When (cyclopentadienyl)tris(dimethylamido)hafnium adsorbed on a full inhibitor layer of hexanethiol (bound by HexSH → C6H13S* + ½ H2; 6.1 per nm²) on bare Cu(111) surface (simulation cell cross-section 1.48 nm²) is calculated with r2SCAN+rVV10, the shortest H(molecule)–H(inhibitor) distance is 2.23 Å, the elevation of the precursor's Hf above the highest non-hydrogen atom of the undisturbed layer is 4.3 Å and the Bader charge of the adsorbate is 0.01 e.

When InP (F-43m) with Be on 3.12% of the In sites (6.1×10²⁰ cm⁻³) (periodic array of neutral dopants, at the undoped r2SCAN+rVV10 lattice, no spin-orbit coupling) is calculated with TASK on r2SCAN geometries (remark: the same calculation in HSE06 missed its lab check), the calculated doping-induced band gap change between the host-like band edges is -0.001 eV.

When a Si vacancy defect in disilicon dinitride oxide [Cmc2<sub>1</sub>] (charge +1, spin 1/2, about C1 symmetry, nucleus: O with 1 Si at 1.64 Å, with the most spin) is calculated with DD-PBE0 on HSE06 geometries (remark: the state is in doubt), the ¹⁷O isotropic hyperfine coupling constant is -41.0 MHz, the electron–nuclear dipolar coupling constant T for ¹⁷O (A∥ = A<sub>iso</sub> + 2T) is -124 MHz, the eQV_zz/h at the ¹⁷O nucleus is -13.9 MHz and the integrated spin magnetization in the atom's Voronoi volume is 0.827 electrons.

We ran optB88-vdW//rev-vdW-DF2 on cyclo[C(CHCH<sub>2</sub>)CHCHCHCHCH](ads) + O(ads) → cyclo[C(CHCH)CHCHCHCHCH](ads) + OH(ads) on Ru(0001) (remark: the same calculation in rev-vdW-DF2 missed its lab check) and found that its activation barrier with respect to the separately adsorbed reactants is 1.58 eV.

We ran PBEsol ΔSCF on r2SCAN+rVV10 geometries on a surface Al atom (bonded to 3 O, and to C of the adsorbate; 0.6 Å above the adsorbate-free surface's top heavy atom) beside reacted ZnMe2 (split into CH3Zn (on O) and CH3 (on Al)) on clean α-Al<sub>2</sub>O<sub>3</sub>(0001) surface (adsorbed at a surface density of 0.73 × 10¹⁴ per cm²) (remark: its lab check passed, but had no case like this; other products may be lower) and found that its XPS chemical shift of Al 2p3/2 from the substrate component is -1.22 eV.

When an unsupported 5-cation-layer ZrO<sub>2</sub> (101) slab cleaved from the tetragonal P42/nmc phase (indexed to lattice parameters 3.6, 3.6 and 5.2 Å, both faces N-substituted, each with 1 × (2 N for 3 O) per 45 Å² cell) is calculated with r2SCAN+rVV10 (remark: not checked against measurements; it may have no barrier to the lower form; only metastable; the k-mesh can miss a band edge), the bulk-referenced EA on the higher-vacuum-level side of the slab is 2.70 eV and the EA (bulk band edge, lower-vacuum-level surface) is 2.34 eV.

We ran r2SCAN+rVV10 on a shorted capacitor of tetragonal (P4mm) BaTiO3 (001) between SrO-ended SrRuO3(001) electrodes (17 cation planes thick, ending in TiO2, cubic perovskite SrRuO3 strained to fit the film, abrupt single-domain model, with Hf in place of all the outermost cations at its top interface, polarized toward the top interface) (remark: the same calculation in HSE06 missed its lab check) and found that its n-type SBH (polarization away from the interface) is 1.13 eV, its Φ<sub>n</sub> (P pointing toward the interface) is 0.42 eV, its hole Schottky barrier height with polarization pointing away from the interface is 1.08 eV and its Φ<sub>p</sub> (P pointing toward the interface) is 1.78 eV.

When an Al atom occupying a La lattice site in A-type lanthanum oxide (charge +1, spin 1/2, about Cs symmetry, nucleus: La with 7 O at 2.34 to 2.80 Å, 2.8 Å from the atom with the most spin, mean of 2 alike) is calculated with PBEsol on HSE06 geometries, the integrated spin magnetization in the atom's Voronoi volume is -0.005 electrons.

When YPdGa [Pnma] (r2SCAN structure, axes b < a < c) is calculated with HSE06 + Boltzmann transport with a constant mean free path (remark: not checked against measurements), the transverse orbital magnetoresistance Δρ/ρ at Bλ = 100 T nm (averaged over three axes) is 2.3 %, the transverse orbital magnetoresistance Δρ/ρ at Bλ = 1000 T nm (averaged over three axes) is 51 %, the ordinary (orbital) longitudinal magnetoresistance averaged over three axes at a field–mean-free-path product of 100 T nm is 1.2 % and the ordinary (orbital) longitudinal magnetoresistance averaged over three axes at a field–mean-free-path product of 1000 T nm is 22 %.

When an O atom (bonded to 2 In and 1 Ga; 3.36 Å from the defect) (the higher in shift of 2 such) at interstitial H (charge +1; as a hydroxyl; nearest metals Zn at 2.4 Å, Zn at 2.4 Å, In at 2.5 Å, Ga at 2.6 Å and Ga at 2.9 Å) in a-InGaZnO<sub>4</sub> cooled at a rate of 3 × 10¹² K/s is calculated with r2SCAN meta-GGA (remark: not checked against measurements; a learned potential made the glass; includes a lasting rearrangement of the glass; without the cell's charged background, about 0.2 eV higher per unit of positive charge; with the core hole its sign may differ), the initial-state O 1s core-level binding energy shift relative to the O average in the defect-free film is -0.32 eV and the defect-induced initial-state shift in the O 1s binding energy of the same atom is 0.03 eV.

When cleavage on the (111) plane of Pt [Fm-3m] (cut between atomic planes 2.27 Å apart) is calculated with r2SCAN+rVV10 on r2SCAN geometries (remark: not checked against measurements), the relaxed W<sub>sep</sub> (1×1 cell, total for the two surfaces) is 4.17 J/m^2, the rigid decohesion energy (sum over both surfaces, no relaxation) is 4.18 J/m^2 and the maximum traction under rigid separation (estimated at the r2SCAN peak-traction opening) is 29.2 GPa.

When a Si vacancy defect in rhodium silicide [P2<sub>1</sub>3] is calculated with RPBE (remark: the same calculation in r2SCAN missed its lab check on diffusion in compounds), the migration barrier is 0.68 eV and the sum of defect formation energy and migration barrier, stoichiometric crystal at 300 °C is 1.70 eV.

When the reaction HfCl4 → HfCl3* + Cl* on bare Co(0001) surface (simulation cell cross-section 0.84 nm²) is calculated with optB88-vdW//r2SCAN+rVV10 (remark: not checked against measurements), the ΔE<sub>r</sub> for forming the adsorbed products from the non-interacting reactants is -1.87 eV.

When the elementary step CH<sub>3</sub>NH<sub>2</sub>* → CH<sub>2</sub>NH<sub>2</sub>* + H* on β-Mo<sub>2</sub>N(001) (Mo/N termination) is calculated with harmonic transition-state theory on RPBE//rev-vdW-DF2, the log10(k<sub>f</sub>/s⁻¹) at 200 °C is 2.2, the log10(k<sub>f</sub>/s⁻¹) at 300 °C is 3.9, the log10(k<sub>f</sub>/s⁻¹) at 400 °C is 5.1 and the log10 of the fraction of gas-phase collisions with the surface that lead to reaction at 300 °C is -7.1.

We ran B3LYP-D4/C-PCM on the aqueous cleavage of the Ti-N bond of Ti(OOH)(OH)2-NHTi(OH)3 (a cluster model of titanium nitride in peroxide) by F⁻ (pathway with the entering group first bound to the metal, at 1 M etchant with 3 more explicit waters) (remark: this method missed its lab check; the metal has fewer neighbors than in many solids, so may react far more easily than its film; the metal may hold too few waters; ωB97M-V's barriers on metals are below measured ones; forms with a further bridge, which can be much lower, were left out) and found that its Gibbs energy change at 25 °C on going from the structure at the foot of the ωB97M-V barrier to the one at its top is 24.3 kJ mol⁻¹.

We ran HSE06-D3(BJ)//r2SCAN+rVV10 on the etch step (*Ge)2(*GeH)Si(OH) + HBr(g) → (*Ge)2(*GeH)SiBr + H2O(g) (HBr replacing OH) on Si0.5Ge0.5(100), with OH on each dimer's Si and H on its Ge, on alternate sides of the row (at the Si that starts bonded to O at 1.66, Ge at 2.39, Ge at 2.39 and Ge at 2.46 Å, whose 1.66 Å bond breaks, 1.22 nm² cell) (remark: its k-points omit Γ, so the gap may be too wide; one random arrangement of the alloy) and found that its calculated initial thin-slab band gap including surface states is 1.89 eV, its energy of the highest occupied state of the initial slab, referenced to vacuum is -4.99 eV, its E<sub>LUMO</sub> (slab, before reaction, vs. vacuum) is -3.10 eV, its calculated band gap of the thin slab at the transition state, including surface states is 1.89 eV, its calculated post-step slab gap (thin slab, incl. surface states, free of gaseous products) is 1.91 eV and its slab HOMO energy vs. vacuum after reaction, with any gas-phase product removed is -5.17 eV.

When an O atom (bonded to 2 In and 2 Zn at 2.01 to 2.31 Å) in a-InZnO (In:Zn = 1:1) (defect-free quenched configuration #3) is calculated with r2SCAN with semicore states (remark: such values missed their lab check; a learned potential made the glass), the nuclear quadrupole coupling constant C_Q of ¹⁷O is -1.75 MHz.

When the reaction Ru(C2H5)F4* → Ru(C2H4)F4* + H* on Al-terminated RuAl(100) is calculated with RPBE//rev-vdW-DF2, the E<sub>a</sub> from the adsorbed reactant is 2.47 eV.

We ran r2SCAN ΔSCF on HSE06 geometries on a Ga atom (bonded to 3 O at 1.91 to 2.00 Å and 1 In at 2.96 Å; 1.6 Å from the defect's centre; 6.6 Å into the amorphous InGaZnO4 from the interface) at an O vacancy (charge 0; 6.5 Å into the amorphous InGaZnO4 from the interface) in a stack of all-amorphous HfO<sub>2</sub>-on-InGaZnO<sub>4</sub> stack (remark: atoms' shifts narrowly missed their lab check; one small model of the interface) and found that its Ga 2p chemical shift relative to the same atom in the absence of the defect is -0.50 eV.

When the breaking of the Si-N bond by F⁻(aq) in silicon nitride modeled as the cluster Si(NH<sub>2</sub>)F<sub>2</sub>-NH<sub>2</sub> (1 M etchant, 3 more waters treated explicitly, associative channel) is calculated with PBE0-D3(BJ)/SMD//B3LYP-D4 (remark: this method missed its lab check; the change with temperature is unreliable; ωB97M-V's Si-N barriers are far below those from measured etch rates), the decadic logarithm of the Eyring–Polanyi rate per bond in s⁻¹ at 80 °C with etchant at 1 mol dm⁻³ is 4.2.

We ran r2SCAN+rVV10 on Ti-doped polar orthorhombic ZrO<sub>2</sub> (Pca2₁) with Ti on 6.25% of cation sites (film orientation (001), +1% biaxial strain, Zr<sub>30</sub>Ti<sub>2</sub>O<sub>64</sub> simulation cell, one quasi-random structure) and found that its CN_eff(Ti) is 5.4, its average bond length of Ti is 1.983 Å, its CN_eff(Zr) is 6.6, its average bond length of Zr is 2.147 Å, its CN_eff(O) is 3.3 and its average bond length of O is 2.134 Å.

When an M-phase (P21/c) HfO<sub>2</sub> (-111) film with 5 layers of metal ions and vacuum on both sides (under +1.5% biaxial strain, clean surfaces) is calculated with r2SCAN+rVV10 (remark: not checked against measurements), the average bond distance in metal layer 1 counting inward from the surface (mean of top and bottom) is 2.118 Å, the average bond distance in metal layer 2 counting inward from the surface (mean of top and bottom) is 2.135 Å and the average bond distance in metal layer 3 counting inward from the surface (mean of top and bottom) is 2.134 Å.

We ran rev-vdW-DF2//r2SCAN+rVV10 on the reaction La(CH3COO)3* → La vacancy + La(CH3COO)3(g) at a top La atom (originally bonded to 9 F) on LaF3(0001) (1.33 nm² cell) (remark: not checked against measurements) and found that its desorption energy (E<sub>des</sub>) of the etch product is 5.43 eV.

When the gas-phase DI channel e⁻ + AsO<sub>2</sub>I → 2e⁻ + AsO<sub>2</sub>⁺ + I is calculated with PBE0-D3(BJ)//ωB97X-D3(BJ) (remark: not checked against measurements), the minimum energy thermochemically required for the reaction at 0 K is 12.31 eV.

When the reaction star-C4* → CCC* + C* on Si-terminated C54-TiSi2(111) (star-C4: three bare carbon atoms around a fourth) is calculated with rev-vdW-DF2 (remark: the surface itself rearranges), the d(C–C) at the saddle point for the bond being cleaved is 2.12 Å, the modulus of the imaginary harmonic frequency of the transition structure on a rigid slab is 381 cm⁻¹, the net Bader charge on the adsorbate in the activated complex is -4.66 e and the ΔE<sub>ZPE</sub>‡ for the forward reaction is -0.05 eV.

We ran rev-vdW-DF2//r2SCAN+rVV10 on the etch step *MoOCl2 + *Cl → MoOCl3(g) (the Mo is an adatom, and takes Cl from the terrace) on Mo(110) with a terrace Cl coverage of 0.9 nm⁻² (1.12 nm^2 surface supercell) (remark: not checked against measurements; a structure isn't fully relaxed; the open-shell product is less sure) and found that its ΔE<sub>des</sub> of the volatile product from its most stable adsorbed configuration located is 5.22 eV.

When a Zr atom occupying a Ga lattice site in gallium antimonide is calculated with r2SCAN+rVV10 (remark: the spin is unsure), the no. of unpaired e⁻ (charge +1) is 0.0, the no. of unpaired e⁻ (charge 0) is 1 and the m<sub>loc</sub>(Zr), q = 0, PAW-sphere projection is 0.45 μB.

We ran LC-ωPBE-D3(BJ)/SMD//B3LYP-D4 on Si-O bond scission in Si(OSiH<sub>3</sub>)<sub>2</sub>(CH<sub>3</sub>)-OSiH<sub>3</sub> (low-k OSG cluster model) by aqueous HF in the presence of H<sub>3</sub>PO<sub>4</sub> (3 extra explicit H2O, [preassociated etchant] = 1 M, associative mechanism) (remark: this method missed its lab check; the change with temperature is unreliable) and found that its per-bond log10 TST rate (rate in s⁻¹) for 1 M preassociated etchant at T = 80 °C is 0.0 and its per-bond log10 TST rate (rate in s⁻¹) for 1 M preassociated etchant at T = 160 °C is 0.4.

When the recoil ejection of SiF from the surface of hydrogen-terminated silicon (111) surface (one H per topmost atom) after uptake of 0.9 HF per square nanometer (center-of-mass impulse on SiF along the outward normal, with its Si atom 1.63 Å below the highest atom and 3 Si-Si bonds to the substrate, cell area 1.15 nm², T = 0 K) is calculated with r2SCAN meta-GGA (remark: this method missed its lab check on differences between elements' cohesive energies), the frozen-geometry removal energy E<sub>rem</sub> of neutral SiF is 6.59 eV.

When Sb-substituted SnO<sub>2</sub> (P42/mnm, 3.12% of the Sn sublattice, dopant concentration 8.6×10²⁰ cm⁻³) (regularly spaced neutral dopants, constrained to the pristine r2SCAN cell, no SO coupling) is calculated with HSE06 on r2SCAN geometries (remark: this method missed its lab check), the calculated doping-induced band gap change between the host-like band edges is -0.191 eV.

When the gas-phase reaction BiH2(vinyl) → BiH + C2H4 is calculated with PBE0-D3(BJ) (remark: not checked against measurements; the products need a change of spin), the single-step enthalpy barrier at 298 K is 107.4 kJ mol⁻¹ and the single-step entropy of activation, ΔS‡, at 298 K and 1 bar is -3 J/(mol K).

We ran transition-state theory on r2SCAN+rVV10 on HfCl4 adsorbed on a full inhibitor layer of methanesulfonic acid (bound by MeSO3H + NH2* → CH3SO3* + NH3; 3.4 per nm²), less one molecule per cell, on non-crystalline Si<sub>3</sub>N<sub>4</sub> with 4.3 surface NH<sub>2</sub> and 4.3 surface NH per square nanometer (surface cell area 1.16 nm², p = 10 Pa) (remark: not checked against measurements; a better pose may have been missed; one patch of a glass that a learned potential made; the slab has a lower form; with estimated vibrations) and found that its log₁₀ of the equilibrium fractional surface coverage of the undissociated molecule at 250 °C, reactions excluded is -2.1.